DFT results

We ran r²SCAN on Be_In in φ-In2Ag (sublattice concentration 1/16) and found that its ⟨d⟩ from the doped site to its 15 NNs is 3.435 Å and its volume change per atom is -1.838 %.